Crystal, Space group, System, Functional, Remark, Result
Hf4CN, Cmmm, -, DFT (PBEsol), -, mean density of states in a window of roughly ±0.2 eV centred on EF 0.466 states/eV per atom
CrNbC2, -, "thin film exposing the (11-20) face, thickness ≈ 7 Å, indices referred to the ordered cell", revPBE, doubtful, mean density of states in a window of roughly ±0.2 eV centred on EF 0.835 states/eV per atom
HfNbCN(11-20) surface, No. 160, 6.4-Å-thick slab, DFT (PBE), doubtful, mean density of states in a window of roughly ±0.2 eV centred on EF 0.468 states/eV per atom
manganese sulfide(001) surface, No. 225, 9.9-Å-thick slab, LDA (VWN), not the ground state, mean density of states in a window of roughly ±0.2 eV centred on EF 0.767 states/eV per atom; spin polarization near the Fermi level -21.29 %; largest atomic spin magnetic moment 3.828 Bohr magnetons
NbW(100) surface, No. 65, 9.6-Å-thick slab, DFT (PBEsol), -, mean density of states in a window of roughly ±0.2 eV centred on EF 1.250 states/eV per atom
osbornite (titanium nitride), -, -, vdW-DF, -, mean density of states in a window of roughly ±0.2 eV centred on EF 0.415 states/eV per atom; Fermi-surface average of vF 7.104 10⁵ m/s
CaGeSi(11-20) surface, No. 160, 7.8-Å-thick slab, DFT (PBE), -, mean density of states in a window of roughly ±0.2 eV centred on EF 0.358 states/eV per atom
WSiC2(11-20) surface, No. 156, 4.6-Å-thick slab, DFT (PBE), -, mean density of states in a window of roughly ±0.2 eV centred on EF 0.428 states/eV per atom
Y2Ni2Ge, Immm, "(100) surface, 6.1 Å film", DFT (PBEsol), -, mean density of states in a window of roughly ±0.2 eV centred on EF 0.799 states/eV per atom
NbSTe, No. 160, "2D sheet, 2L", PBE+D3(BJ), -, mean density of states in a window of roughly ±0.2 eV centred on EF 1.044 states/eV per atom
HfZr2N3(010) surface, No. 12, 4.8-Å-thick slab, DFT (PBEsol), -, mean density of states in a window of roughly ±0.2 eV centred on EF 0.627 states/eV per atom
Si2CGe, R3m, "(11-20) surface, 5.0 Å film", DFT-LDA, -, mean density of states in a window of roughly ±0.2 eV centred on EF 0.300 states/eV per atom
HfCr2, P63/mmc, "(10-10) surface, 8.6 Å film", r2SCAN meta-GGA, -, mean density of states in a window of roughly ±0.2 eV centred on EF 1.038 states/eV per atom
Ni2GeSi, -, "(100) film, about 9 Å thick, with V for the outermost Ge", PBE+rVV10L, -, mean density of states in a window of roughly ±0.2 eV centred on EF 0.668 states/eV per atom; spin polarization near the Fermi level 41.81 %; largest atomic spin magnetic moment 1.686 Bohr magnetons
tin antimonide, No. 119, -, DFT (PBEsol), -, mean density of states in a window of roughly ±0.2 eV centred on EF 0.520 states/eV per atom
CuPbO2, P4mm, "sheet, 2 layers", rev-vdW-DF2, -, mean density of states in a window of roughly ±0.2 eV centred on EF 0.259 states/eV per atom